Simulation summary

formula	space group	case	functional	atomic volume [Å³/atom]
Ag3 Al1 B8	P6/mmm, hexagonal	-	r²SCAN	10
Ta6CrOsRu4	Immm	-	HSE06	15
Ni5LiP	P4/mmm	-	r2SCAN+rVV10	11
Co2 Ga4 Ni1 Y1	R-3m, rhombohedral	uniaxial strain ∥ [0001]: -0.5%	HSE06	15
Ir3Ru2	I4/mmm	-	PET-OMat-S (machine-learned potential)	14
Mo3 S8 Ta1	Imm2, orthorhombic	-	r2SCAN+rVV10	18
O1 Si1 Ti3	Cmcm, orthorhombic	-	SevenNet-0 (machine-learned potential)	13
C5 Ru1 Se5	C2/c, monoclinic	-	r2SCAN+rVV10+SOC	25